Calculated properties

formula, symmetry, system, functional, remark, result, experimental value
Cu3Au-type Cu3Pt, -, "Fe_{Cu} center, 1 in 24", SOGGA, -, electronic DOS in a window of about ±0.4 eV centered on the Fermi energy 0.465 states/eV per atom; spin polarization ratio near the Fermi energy -13.28 %; net magnetic moment of the simulation cell (spin only) 4.037 Bohr magnetons; largest atomic spin magnetic moment 3.079 Bohr magnetons, -
tetragonal In4AgAu(101) surface, P4/mmm, 7.6 Å film, HSE06, -, electronic DOS in a window of about ±0.2 eV centered on the Fermi energy 0.418 states/eV per atom, -
monoclinic Pt6Rh2Ru, C2/m, -, PBEsol, -, volume per atom 14.5 Å^3/atom, -
tetragonal GaScCa, P4/nmm, "Ge_{Ga} center, 1 in 8", HISS, "doubtful: the average over energy may be far from the value at the Fermi level itself, and can even change the other way", electronic DOS in a window of about ±0.4 eV centered on the Fermi energy 0.264 states/eV per atom, -
monoclinic Al2Fe8Si(001) surface, C2/m, 15.8 Å film, PBEsol, -, calculated bandgap energy 0.00 eV, -
monoclinic Pt3TiS3Se5, Cm, "Va_{Se}^× center (site 5 of 5), 24-atom cell", B1WC, -, calculated maximum bandgap in the neighbourhood of the Fermi energy 0.530 eV; calculated HOMO-LUMO energy gap ΔE_HL 0.530 eV, -
monoclinic Cu3SrGe2(110) surface, C2/m, 7.8 Å film, r2SCAN, -, work function φ 3.44 eV, -
Sn3Ge3Si, Cm, "In substituting for Sn (site 5 of 6), 1 in 18", PBEsol+D3(BJ), -, calculated HOMO-LUMO energy gap ΔE_HL 0.000 eV, -
Cu2Sn3, -, "(0001) film, about 13 Å thick", HSE06, -, work function φ 4.21 eV, -
rhombohedral Al4CoIr2(0001) surface, R-3m, 13.3 Å film, HSE06, -, work function φ 4.48 eV, -
tetragonal PdIr8, I4/mmm, -, BEEF-vdW, -, electronic DOS in a window of about ±0.2 eV centered on the Fermi energy 1.091 states/eV per atom, -
Zn5Pd2, -, "film, in (100) orientation,, about 13 Å thick", GAM, -, electronic DOS in a window of about ±0.2 eV centered on the Fermi energy 0.366 states/eV per atom, -
Si15Cl, Cm, middle pair, PBEsol, -, shortest Cl–Cl distance 3.153 Å, -
ordered InSe0.5S0.5, -, "Va_{In}^× center (next to 1 In, 2 S and 1 Se) in a sheet, 32-atom cell", HISS, doubtful, ionization potential 6.63 eV, -
Zr2Pt2GaBi, I-42d, "(110) surface, 11.2 Å film", r2SCAN+rVV10, -, specific surface energy 1.92 J/m2, -
antiperovskite SnBa3O, -, "La_{Ba} center, 4.17% La", PBEsol, -, calculated HOMO-LUMO energy gap ΔE_HL 0.000 eV, -
MgSc2SnSi, Pmc21, -, r2SCAN, -, ρ 4.134 g cm⁻³; average nearest-neighbor distance ⟨d_NN⟩ 2.728 Å; lattice parameter a 4.075 Å; b 7.177 Å; c 7.170 Å; mean interatomic distance between tin and its 9 nearest neighbouring atoms 2.926 Å, -
trigonal ordered Cd0.25Zn0.75S0.75Te0.25, P3m1, "Cu_{Cd} center (next to 1 S and 3 Te), 1 in 6", PET-MAD-S 1.6 (machine-learned potential), -, substitutional energy 0.08 eV, -
AgAuSc, -, "film, in (100) orientation,, about 9 Å thick", HSE06, -, calculated bandgap energy 0.00 eV, -
SrPd2In, P63/mmc, "(10-10) surface, 7.9 Å film", GAM, doubtful: it includes the strain energy of another functional's geometry, specific surface energy 0.78 J/m2, -
Cd2SSe, Pmm2, "neutral Se vacancy (site 1 of 3), 32-atom cell, from the pure elements", r2SCAN+rVV10, -, E_form 2.86 eV, -
GaAl6As6Sb, R3m, "neutral Ga-on-As antisite (site 6 of 6), 42-atom cell", r2SCAN, -, mean outward displacement of first-shell atoms from the defect site 0.011 Å; max. displacement of host atoms 0.072 Å, -
trigonal Mo3S5Se, P3m1, "Mo_{S}^× center (site 3 of 5), 36-atom cell, from the pure elements", rVV10, -, E_form 5.10 eV, -
alpha-Ga2O3, R-3c, "(11-20) surface, 7.5 Å film", HISS, -, electron affinity 4.53 eV, Ga2O3 (C2/m): electron affinity 4 eV (approximate)